With r²SCAN, we obtain for tetragonal Ca2Au3Al4Si in P-4m2 an interband ε2 (0.5 eV) of 74, an interband ε2 (0.75 eV) of 50, an interband ε2 (1 eV) of 33, an interband ε2 (1.25 eV) of 24, an interband ε2 (1.5 eV) of 15 and an interband ε2 (2 eV) of 15.
With r²SCAN, we obtain for monoclinic Zr2TiN2 in C2/m an interband ε2 (0.5 eV) of 49, an interband ε2 (0.75 eV) of 43, an interband ε2 (1 eV) of 31, an interband ε2 (1.25 eV) of 27, an interband ε2 (1.5 eV) of 26 and an interband ε2 (2 eV) of 17.
With r²SCAN, we obtain for tetragonal SrCaLa2Ir in P4/mmm an interband ε2 (0.5 eV) of 40, an interband ε2 (0.75 eV) of 29, an interband ε2 (1 eV) of 25, an interband ε2 (1.25 eV) of 24, an interband ε2 (1.5 eV) of 18 and an interband ε2 (2 eV) of 16.
Calculations on ZrPt3Al2 in P63/mmc with r²SCAN yield an interband ε2 (0.5 eV) of 15, an interband ε2 (0.75 eV) of 42, an interband ε2 (1 eV) of 32, an interband ε2 (1.25 eV) of 25, an interband ε2 (1.5 eV) of 18 and an interband ε2 (2 eV) of 13.